Computed values

Task: estimate the LDA result for K2TaNbO6 [R-3m].
Answer: formation energy -3.0 eV per atom

Task: estimate the PBE+D3(BJ) result for AlPd₃Ti₂Cl₂ [I4̄m2].
Answer: formation energy -0.7 eV per atom

Task: estimate the PBE result for SnZn3Te4 [P4/mmm].
Answer: formation energy -0.2 eV per atom

Task: estimate the PBEsol result for NbZr₂HfS₈ [Pmm2].
Answer: formation energy -1.2 eV per atom

Task: estimate the LAK result for TiGeO₄ [F4̄3m].
Answer: formation energy -2.5 eV per atom

Task: estimate the r²SCAN result for Sn₂ZnNi [P3̄m1].
Answer: formation energy -0.1 eV per atom

Q: What does PBE+D3(BJ) give for InSb₃Se₂Te₄ [Pm]?
A: The formation energy is -0.2 eV per atom.

Q: What does PBE give for H₂HgSiO₄ [Pmc2₁] (remark: doubtful: it includes the strain energy of another functional's geometry)?
A: The formation energy is -1.2 eV per atom.